Simulation summary

crystal	space group	system	theory	remark	result
gaseous neopentane	-	C atom (bonded to 4 C), isolated molecule	HSE06 ΔSCF on r2SCAN+rVV10 geometries	-	core-level C 1s binding energy (from the vacuum level, calibrated to one measured line) 290.75 eV; core-level C 1s binding-energy shift (relative to C bonded to 4 H in gaseous CH4) -0.09 eV
aqueous conversion of [In(S2O3)(H2O)5]⁺ (octahedral, singlet, ligand bound by 1 S) to [In(S2O3)(H2O)6]⁺ (pentagonal bipyramidal, singlet, ligand bound by 1 S)	-	balanced by liquid water; ligand, in any protonation state: thiosulfate	r2SCAN-D4/SMD//B3LYP-D4 with no outer waters	not checked against measurements	standard Gibbs energy change at 25 °C 19.7 kJ/mol
Ni vacancy on Si-terminated fluorite NiSi2(111)	-	ideal cut, lowest-energy termination	PBEsol + transition-state theory with r2SCAN vibrations	the same calculation in r2SCAN missed its lab check on pure metals' adatoms; which defect holds an off-stoichiometry is unsure; a lower path may exist; a lower form of the defect may exist; this ideal face wouldn't be stable in equilibrium	log10 of the surface mass-transport diffusivity δD in cm³/s at 100 °C (stoichiometric crystal) -43.8; log10 of the surface mass-transport diffusivity δD in cm³/s at 300 °C (stoichiometric crystal) -31.1; log10 of the surface mass-transport diffusivity δD in cm³/s at 400 °C (stoichiometric crystal) -27.6
monoclinic ZrO2	P21/c	N on O's site next to a vacancy of O, in the lowest form on its migration path	PBEsol	a rival form or path lies close; not checked against measurements	lowest principal value of the elastic dipole (positive if it expands the crystal) (charge +1, Fermi level at the valence band top) -2.9 eV; middle principal value of the elastic dipole (positive if it expands the crystal) (charge +1, Fermi level at the valence band top) 2.0 eV; highest principal value of the elastic dipole (positive if it expands the crystal) (charge +1, Fermi level at the valence band top) 3.1 eV
AlH(CH3)2 adsorbed on Al-terminated θ-CuAl2(001) precovered with 2.2 acac per nm²	-	1.83 nm² cell, acac: acetylacetonate	optB88-vdW//rev-vdW-DF2	the same calculation in rev-vdW-DF2 missed its lab check on clean surfaces; the surface itself rearranges; the layer rearranges into a lower form than its reference	adsorption energy (negative if bound) -1.46 eV
Si (001) (2×1 phase, H-capped elsewhere)	-	band of the Ge-H stretch of GeH bonded to Ge and two Si (one mode per cell) at the reacting site after the step GeH4(g) → GeH3* + H* (at the two atoms of one dimer (bare Ge and bare Ge)), 2.4 nm² cell	r2SCAN+rVV10	not checked against measurements; this method's intensities are noisy on Si and Ge, and weak ones by twofold or more; the product may have lower forms	infrared intensity (per cell, field normal to the surface) 21 km/mol
Al-doped rutile TiO2 with 2 Al replacing Ti and 1 O vacancy per 8 formula units	-	lowest arrangement found, (110) film strained 50% of the way to the lattice of SnO2, space group P1	r2SCAN+rVV10	not checked against measurements	share of O in the valence band edge 0.98; share of Ti in the conduction band edge 0.92; share of O in the conduction band edge 0.08
short-circuited Mo(110)/Hf0.5Zr0.5O2(001)/Mo(110) capacitor with a polar Pca2_1 film	-	8 cation planes thick, ordered alloy, bcc Mo strained to fit the film, abrupt single-domain model, polarization counted from cubic fluorite, with 1/6 O removed for each outermost cation at its top interface, polarized away from the top interface	LDA on r2SCAN+rVV10 geometries	the same calculation in HSE06 missed its lab check	electron barrier (interface that the polarization points away from) 1.38 eV; electron barrier (interface that the polarization points toward) 1.14 eV; hole barrier (interface that the polarization points away from) 2.61 eV; hole barrier (interface that the polarization points toward) 2.85 eV
the reaction Co(tmeda)Cl2* + SiI3* → Co(tmeda)Cl* + SiClI3* on Co/Si-terminated CoSi(100)	-	tmeda: tetramethylethylenediamine	rev-vdW-DF2	this method puts whole depositions too far uphill; an adsorbate has partly split	reaction energy (each species adsorbed separately) 0.41 eV
amorphous MoO3 with an OH density of 4.1 nm⁻², as a model of native Mo oxide	-	reaction C2H5O* → C2H4O + H* at a full inhibitor layer of ethanol (bound by EtOH + OH* → C2H5O* + H2O; 3.4 per nm²), 1.46 nm² cell	rev-vdW-DF2//r2SCAN+rVV10	r2SCAN+rVV10 missed its lab check on layers' densities and losses; one patch of a glass that a learned potential made	reaction energy (to the separated products) 1.47 eV
interstitial-type O defect near the boundary of a SiO2 layer on Si3N4	-	1.9 Å into the amorphous SiO2 from interface 1, bonded to 2 Si at charge +2, bonded to 2 Si at charge -2	HSE06	one site in one model; this method missed its lab check	isotropic O-17 hyperfine coupling of the atom with the most spin (charge state -1) -46.3 MHz
a-Ta2O5 with a surface OH coverage of 4.7 per nm²	-	reaction O-H* + MoCl5 → O-MoCl4* + HCl at a full inhibitor layer of aniline (bound by aniline + OH* → C6H6N* + H2O; 3.9 per nm²), less one molecule per cell,, 1.27 nm² cell	optB88-vdW//r2SCAN+rVV10	not checked against measurements; one patch of a glass that a learned potential made; the adsorbed precursor is ionized, so this holds only at about one per cell; the slab has a lower form	activation barrier (from the adsorbed state) 0.85 eV